Mo3Cr (P4/nmm), (203) facet / r2SCAN meta-GGA / work function φ: 3.84 eV
BaY2Bi2O (P4/mmm), (001) facet / r2SCAN+rVV10 / work function φ: 2.50 eV
LaMn2N2 (P-3m1), (20-21) facet / r2SCAN meta-GGA / work function φ: 3.22 eV
Mo6Co5Si7 (Cmcm), (130) surface, no spin / r2SCAN meta-GGA / work function φ: 4.67 eV
Fe7Co3Al10 (P2/m), (30-2) facet / GGA-PBEsol / work function φ: 4.69 eV
CoNi6Ga (P4/mmm), (201) facet / r2SCAN meta-GGA / work function φ: 4.92 eV
Cu3Au-type MnPt3, (221) facet / r2SCAN meta-GGA / work function φ: 4.92 eV
RbAgF3 (Pm-3m), (310) facet / r2SCAN meta-GGA / work function φ: 5.66 eV